DFT results

Q: What does PBEsol give for trigonal silicon disulfide (P3_221) (under 1.5 GPa pressure)?
A: The calculated VBM–CBM gap is 2.10 eV.

Q: What does TM give for ScAlN2 (Pmc21) (+1.5% uniaxial strain along [010], other dimensions held)?
A: The calculated VBM–CBM gap is 2.11 eV.

Q: What does HSEsol give for monoclinic ordered Na0.5Li0.5CaSb0.25As0.25P0.5 (Pm)?
A: The calculated VBM–CBM gap is 1.93 eV.

Task: estimate the HSE06 result for triclinic ordered In0.5Ga0.25Al0.25Sb0.75As0.25 (P1) ((001) biaxial strain, ε = +1%).
Answer: calculated VBM–CBM gap 0.70 eV

As measured, Ni3Sn4 (C2/m) at ambient pressure has a band gap of 0 eV (metallic, no gap).
Task: estimate the LDA result for monoclinic Ni3Sn4 intermetallic (C2/m) (under 20 GPa pressure).
Answer: calculated VBM–CBM gap 0.00 eV

In experiments on unstrained GeS2 (phase not stated), the band gap is 3.4 eV.
Q: What does HSE06 give for tetragonal germanium disulfide (I-42d) ((110) biaxial strain, ε = +2.4%)?
A: The calculated VBM–CBM gap is 3.80 eV.

Task: estimate the PBEsol+DMFT result for trigonal molybdenum iridium silicide MoIr2Si2 (P-3m1).
Answer: calculated VBM–CBM gap 0.00 eV

Task: estimate the DD-r²SCANH result for monoclinic SrH2CaO2BrCl (Cm) (at the lattice parameters of SrH2PbO2BrCl).
Answer: calculated VBM–CBM gap 7.48 eV

Task: estimate the WC result for tetragonal Pt2CuAu intermetallic (I4/mmm).
Answer: calculated VBM–CBM gap 0.00 eV

Task: estimate the HSE06 result for Sr2Pt2Al (Immm).
Answer: calculated VBM–CBM gap 0.00 eV

Q: What does r2SCAN give for Ti3P (Pm-3n)?
A: The calculated VBM–CBM gap is 0.00 eV.

Task: estimate the MS2 result for orthorhombic SrNa2SiTe4 (I222) (at the lattice parameters of SrAg2SiTe4).
Answer: calculated VBM–CBM gap 1.23 eV

Task: estimate the LDA+SOC result for monoclinic ZrPbTeSe6 (Cm).
Answer: calculated VBM–CBM gap 0.00 eV

Task: estimate the HSE12s result for cubic MnCo2Al intermetallic (Fm-3m) ((001) biaxial strain, ε = +0.8%).
Answer: calculated VBM–CBM gap 0.00 eV

Q: What does LDA+SOC give for L12 MnZn3 (Pm-3m) (remark: not the ground state)?
A: The calculated VBM–CBM gap is 0.00 eV.

Task: estimate the optPBE-vdW result for tetragonal La2Pd2PNO2 (P4mm).
Answer: calculated VBM–CBM gap 0.00 eV

Q: What does HSE06 give for SrH2PbO2BrCl (Cm) (+3% uniaxial strain along [100], other dimensions held)?
A: The calculated VBM–CBM gap is 4.35 eV.

Q: What does MS-B86bl give for tetragonal Sr3AsClBr2 (P4/mmm)?
A: The calculated VBM–CBM gap is 2.03 eV.

Q: What does HSE06 give for orthorhombic ZnSnPAs (I2_12_12_1)?
A: The calculated VBM–CBM gap is 1.14 eV.

Experiment gives unstrained CdS (wurtzite, P63mc) a band gap of 2.5 eV.
Q: What does optB86b-vdW give for greenockite (cadmium sulfide) (-0.75% uniaxial strain parallel to [1-100])?
A: The calculated VBM–CBM gap is 1.04 eV.

Q: What does PBEsol give for trigonal PbZnSSe (P3m1)?
A: The calculated VBM–CBM gap is 1.16 eV.

Task: estimate the r2SCAN result for ferruccite (sodium tetrafluoroborate) (Cmcm) (under 4.5 GPa pressure).
Answer: calculated VBM–CBM gap 9.65 eV

Q: What does r²SCAN+D3(BJ) give for trigonal ordered Ga1.5Al1.5PBi2 (P3m1)?
A: The calculated VBM–CBM gap is 0.00 eV.

Q: What does HSE06+D3 give for HfZr2SeS5 (Cm)?
A: The calculated VBM–CBM gap is 1.71 eV.

Q: What does HSEsol give for PtNiGeSi (Pmm2)?
A: The calculated VBM–CBM gap is 0.00 eV.

Task: estimate the HSE06 result for orthorhombic Sc3Mo intermetallic (Immm).
Answer: calculated VBM–CBM gap 0.00 eV

Task: estimate the PBE0 result for rhombohedral Al3BN4 (R3m).
Answer: calculated VBM–CBM gap 4.98 eV

Task: estimate the r2SCAN result for triclinic Cu3AgGe2S4Te2 (P1).
Answer: calculated VBM–CBM gap 0.38 eV

Q: What does r2SCAN give for Pt2CoAl (P4/mmm)?
A: The calculated VBM–CBM gap is 0.00 eV.

Q: What does DD-RSH-CAM give for orthorhombic indium(I) chloride (Cmcm) ((001) biaxial strain, ε = +1.5%)?
A: The calculated VBM–CBM gap is 2.01 eV.

Q: What does HSEsol+SOC give for Y3GaInN5 (Imm2)?
A: The calculated VBM–CBM gap is 1.62 eV.

Q: What does HSE06 give for tetragonal KAlGeO4 (I-4)?
A: The calculated VBM–CBM gap is 5.97 eV.